Calculated properties

According to HSE06, F on O's site next to Y on Hf's site in HfO2 [Pca21] (charge -1, spin 1/2, on the O site with 3 Hf at a mean 2.10 Å, about C1 symmetry, nucleus: Hf with 7 O at 2.06 to 2.22 Å, 3.38 Å from the atom with the most spin) (remark: hardly checked against measurements for such a metal; this charge is never the stable one; the electron may be partly the host's own; the orbital term is left out, and may be large; the isotropic part lacks core polarization) has a hafnium-177 hyperfine interaction tensor eigenvalue closest to zero of 28.5 MHz, a ¹⁷⁷Hf principal hyperfine coupling constant (middle by magnitude) of 30.7 MHz and a ¹⁷⁷Hf principal hyperfine coupling constant (largest in magnitude) of 32.0 MHz.